Calculations on CH3C(CH3)NCCHN* on Co/Si-terminated CoSi2(110) with rev-vdW-DF2 yield a shortest bond from adsorbate N to surface Co of 1.91 Å, a shortest bond from adsorbate C to surface Si of 1.89 Å, a shortest bond from adsorbate C to surface Co of 2.12 Å, a shortest bond from adsorbate N to surface Si of 1.78 Å, a longest C-C bond length within the adsorbate of 1.50 Å and a longest C-N bond length within the adsorbate of 1.39 Å.